Simulation summary

DFT (r2SCAN) predicts that NaScSe2 in P3m1 has a conduction-band effective mass of 1.10 m_e.
LAK predicts that MgNa4Si2Se6 in C2 (uniaxially strained by -1% along [100]) has a conduction-band effective mass of 0.84 m_e.
rev-vdW-DF2 predicts that BeTe in P-3m1 (remark: doubtful) has a conduction-band effective mass of 0.36 m_e.
HSE06+D3 predicts that Mo2WSe6 in P-6m2 (biaxially strained by -1.5% in the (0001) plane) has a conduction-band effective mass of 0.48 m_e.
rev-vdW-DF2 gives SnPtSe3 in C2/m (+5.4% [100]/[010] shear strain) a conduction-band effective mass of 0.24 m_e.
SOGGA11 gives AlSc2YN4 in Cm a conduction-band effective mass of 0.29 m_e.
DFT (PBEsol) gives SiO2 in P6322 (-3% uniaxial strain along [1-100]) (remark: doubtful: the cell's symmetry or starting geometry may have kept it from a lower structure) a conduction-band effective mass of 0.56 m_e. In experiments on SiO2 (amorphous), the electron mass is 0.5 m_e (film, tunnelling effective mass, thermally grown thin oxide, Fowler-Nordheim tunnelling).
GLLB-SC gives PdS2Br6 in P-1 (at 2 GPa) a conduction-band effective mass of 0.57 m_e.
vdW-DF predicts that SnHf4S9Se in P3m1 has a conduction-band effective mass of 0.57 m_e.
DFT (PBEsol) gives Ta2SnO6 in C2/m a conduction-band effective mass of 0.90 m_e.
rVV10 gives Al3InSTe5 in Cm (external pressure of 4.5 GPa) (remark: doubtful) a conduction-band effective mass of 0.24 m_e.
TASK gives BiInCs2Br6 in Fm-3m (biaxially strained by +2% in the (001) plane) a conduction-band effective mass of 0.27 m_e.
DFT (r2SCAN) gives AlGa5P4As2 in Cm (remark: doubtful) a conduction-band effective mass of 0.33 m_e.
rVV10 predicts that C4MnNSe5 in C2/c (remark: doubtful) has a conduction-band effective mass of 1.66 m_e.
M11-L predicts that ScHI2 in R3m (+4.5% [1-100]/[0001] shear strain) (remark: doubtful) has a conduction-band effective mass of 1.50 m_e.
DFT (PBEsol) gives CoCsS2 in R3m (constrained to the CsIrS2 lattice) a conduction-band effective mass of 0.59 m_e.
hybrid DFT (HSE06) gives AgGdOS in P4/nmm a conduction-band effective mass of 0.30 m_e.
vdW-DF-cx predicts that SnSc2Te4 in I-4m2 (remark: doubtful: the gap is so narrow that the bands may be inverted) has a conduction-band effective mass of 0.43 m_e.
DFT (LDA) gives Sn3MgO4 in I4mm a conduction-band effective mass of 0.46 m_e.
rVV10 predicts that C3H7NO2 in P-1 (external pressure of 2 GPa) (remark: doubtful: two programs disagree under rVV10) has a conduction-band effective mass of 3.28 m_e.
DFT (r2SCAN) gives ordered Cd0.25Mg0.75O in R-3m a conduction-band effective mass of 0.40 m_e.
PBEsol+D3(BJ) predicts that ordered Cs0.75Na0.25Se in Immm (constrained to the Cs3NaTe4 lattice) has a conduction-band effective mass of 0.44 m_e.
MS0 predicts that ScIn2B2N5 in R3m (constrained to the In2GaB2N5 lattice) has a conduction-band effective mass of 0.30 m_e.
HSE12s gives CH2N4 in P1 a conduction-band effective mass of 1.63 m_e.